Calculated properties

Si2Cl6 adsorbed on the amorphous HfO2 surface carrying 6.7 OH per square nanometre, 0.84 intact molecules per nm²
functional: r2SCAN+rVV10
remark: not checked against measurements; one small patch, and a learned potential made the glass; at best metastable, as a reacted form is lower in r2SCAN+rVV10
energy of adsorption, negative when adsorption is favorable: -1.76 eV

Ir(EtCp)(cod) adsorbed on Ir(211), cod: 1,5-cyclooctadiene
functional: optB88-vdW//rev-vdW-DF2
remark: the same calculation in rev-vdW-DF2 missed its lab check
E_ad (negative = bound): -4.16 eV
energy of formation from Ir(s), CH4(g) and H2(g): 11.21 eV

SiHBr3/TiSi(210) (Si termination, lattice parameters b < c < a)
functional: optB88-vdW//rev-vdW-DF2
remark: the same calculation in rev-vdW-DF2 missed its lab check; some starts fell apart, so it may be short-lived
E_ad (negative = bound): -1.76 eV
ΔE_form with HBr, SiH4 and H2 gases as the energy reference: -4.12 eV

aniline adsorbed on TiN(111), with a full layer of O in the places of the next N, and H on one O in three, 1.08 intact molecules per nm²
functional: rev-vdW-DF2
remark: not checked against measurements; an idealized termination
energy of adsorption, negative when adsorption is favorable: -0.86 eV

Ti(OiPr)4 adsorbed on a free monolayer of MoS2, with one top S in 16 missing, 0.72 intact molecules per nm²
functional: RPBE-D3//r2SCAN+rVV10
remark: not checked against measurements
energy of adsorption, negative when adsorption is favorable: -1.12 eV

1,3-dimethylimidazol-2-ylidene adsorbed on bare θ-TaN(0001), ending in Ta, 1.12 intact molecules per nm²
functional: rev-vdW-DF2
remark: the same calculation in r2SCAN+rVV10 missed its lab check; the surface is metastable, as it has a lower form
energy of adsorption, negative when adsorption is favorable: -4.60 eV

HF adsorbed on Ge(100)-(2×1), with one Cl on each dimer atom, coverage 0.78 per nm², intact
functional: HSE06-D3//r2SCAN+rVV10
remark: not checked against measurements
energy of adsorption, negative when adsorption is favorable: -0.32 eV

CF4 on H-terminated Si0.5Ge0.5(100)-(2×1), with one H per dimer atom, 0.82 intact molecules per nm²
functional: HSE06-D3//r2SCAN+rVV10
remark: not checked against measurements; one random arrangement of the alloy
energy of adsorption, negative when adsorption is favorable: -0.15 eV

surface-bound SiBr3Cl on silicon-terminated NbSi2(10-12)
functional: rev-vdW-DF2
remark: this method missed its lab check
E_ad (negative = bound): -0.50 eV
formation energy relative to HCl(g), SiH4(g), HBr(g) and H2(g): -3.53 eV

Cu(iPr-amd) adsorbed on Al-terminated θ-CuAl2(001) precovered with 15.9 Al per nm², 1.83 nm² cell, iPr-amd: N,N'-diisopropylacetamidinate
functional: r2SCAN+rVV10//rev-vdW-DF2
remark: the same calculation in rev-vdW-DF2 missed its lab check on clean surfaces
E_ad (negative = bound): -5.18 eV
change in adsorption energy relative to the clean surface (positive = weaker binding): -0.50 eV

Mo(C6H6)2 on Si(100)-(2×1) bearing an OH–H pair on every dimer in the same-side (non-alternating) arrangement along the row, 0.85 intact molecules per nm²
functional: r2SCAN+rVV10
remark: not checked against measurements; the gap nearly closes, so it's sensitive to the cell and method
energy of adsorption, negative when adsorption is favorable: -0.73 eV

HCl adsorbed on fluorinated rutile TiO2(110) with 5.2 terminal and 5.2 bridging F per nm², 0.87 intact molecules per nm²
functional: RPA@PBEsol//r2SCAN+rVV10
remark: not checked against measurements; depends on the slab's thickness; the surface is metastable, as it has a lower form
energy of adsorption, negative when adsorption is favorable: -0.15 eV

Ti(CH3CH(CH3)O)4 adsorbed on Si-terminated C54-TiSi2(111) precovered with 8.8 Si per nm², 1.82 nm² cell
functional: r2SCAN+rVV10//rev-vdW-DF2
remark: the same calculation in rev-vdW-DF2 missed its lab check on clean surfaces; the search may have missed a lower arrangement of the layer
E_ad (negative = bound): -1.89 eV

CH3 on CO-precovered Rh(111) (6.0 CO/nm²), cell cross-section 1.01 nm^2
functional: rev-vdW-DF2
remark: this method missed its lab check on clean surfaces
E_ad (negative = bound): -2.11 eV
change in adsorption energy relative to the clean surface (positive = weaker binding): 0.02 eV

1,2,4-triazole adsorbed on amorphous Al2O3 with 7.2 OH per nm², 0.90 intact molecules per nm²
functional: ωB97M-V//r2SCAN+rVV10
remark: not checked against measurements; one small patch, and a learned potential made the glass; the surface is metastable, as it has a lower form
energy of adsorption, negative when adsorption is favorable: -1.54 eV

HfCl4 adsorption complex on an isolated two-dimensional MoSe2 single layer, 0.66 intact molecules per nm²
functional: r2SCAN+rVV10
remark: not checked against measurements
energy of adsorption, negative when adsorption is favorable: -0.45 eV